Crystal  Case  Functional  Remark  Result
gaseous BMe2(NHtBu)⁺  doublet, cation of: (tert-butylamino)dimethylborane  ωB97X-D3(BJ)  -  zero-point energy 5.859 eV
ZrO2:Ge (polar orthorhombic, Pca2_1) with Ge on 6.25% of cation sites and 1.56% of O sites vacant, the vacancies uncompensated  stress-free, one quasi-random Zr30Ge2O63 cell, uniform polarization reversal through the tetragonal structure  DFT (PBEsol)  the same calculation in r2SCAN+rVV10 missed its lab check; real films switch at far lower fields  intrinsic coercive field from the path's steepest slope (forward) 8.7 MV/cm; intrinsic coercive field from the path's steepest slope (backward) 7.9 MV/cm
SiI* + H* → HI* + Si* on the silicon-terminated (112) surface of tetragonal MoSi2  -  r2SCAN+rVV10//rev-vdW-DF2  not checked against measurements; the surface itself rearranges  reaction energy (each species adsorbed separately) 1.45 eV
amorphous oxide with a metal composition of In:Ga:Zn = 1:1:2  O atom (bonded to 1 In and 2 Ga at 1.83 to 2.26 Å), defect-free, quenched sample 2  HSE06 on r2SCAN geometries  such values missed their lab check; a learned potential made the glass  quadrupole coupling C_Q of ¹⁷O 5.76 MHz